First-principles data

crystal; space group; system; method; remark; result
scheelite SrWO4; I41/a; Sc substituting for W, 1 in 10; GGA-PBEsol; -; "total magnetization of the cell 3 μ_B; largest on-site spin moment 0.738 μ_B"
Al₂YbSi₂; P-3m1; (11-20)-oriented surface, 8.3 Å thin film; r²SCAN; -; specific surface energy 1.1 J m-2
CuInO3; R3m; -; HSE; doubtful: it includes the strain energy of another functional's geometry; E_f -0.9 eV per atom
AlGaNAs; P222₁; neutral vacant Al site, 32-atom simulation cell; r²SCAN+D3(BJ)-ATM; -; average DOS within approximately ±0.4 eV of the Fermi level 0.174 states/eV per atom